Simulation summary

Formula  Space group  Case  Functional  Theoretical band gap [eV]  experiment
Mg4TiSiO8  F-43m, no. 216  -  DFT (PBEsol)  4.65  -
YSi  Cmcm, no. 63  on the lattice of LuSi  hybrid DFT (HSE06)  0.00  unstrained YSi (Cmcm): band gap = 0 eV (metallic, no gap)
SiSe2  Ibam, no. 72  -  TASK  3.21  SiSe2 (phase not stated): band gap = 2.4 eV
CdHgSTe  R3m, no. 160  -2.4% biaxial strain in the (10-10) plane  hybrid DFT (HSE06)  0.00  -